First-principles data

According to r²SCAN molecular dynamics, the recoil ejection of F from the surface of reconstructed amorphous HfO<sub>2</sub> with F (outermost F atom with 1 F-Hf bond to the surface, recoil along the outward surface normal, 1.19 nm² cell, 0 K) (remark: not checked against measurements; the fragment may still share charge with the slab where its flight was stopped; a learned potential made the glass) has an outward kinetic energy of the emitted fluorine atom far from the surface, estimated for a recoil of 7.929 eV of 0.10 eV.